Within transition-state theory on rev-vdW-DF2//r2SCAN+rVV10, HfCl4 adsorbed on a full inhibitor layer of butyl(dimethylamino)dimethylsilane (bound by SiMe2(nBu)(NMe2) + H* → SiC6H15* + C2H7N; 2.1 per nm²), less one molecule per cell, on a-SiO2 slab with 4.1 surface OH per nm² (cell footprint 1.45 nm², gas pressure set to 10 Pa) (remark: not checked against measurements; one patch of a glass that a learned potential made; the slab has a lower form; with estimated vibrations) is found to have a base-10 logarithm of the equilibrium fractional coverage of the intact adsorbate at 250 °C, without reactions of -6.2.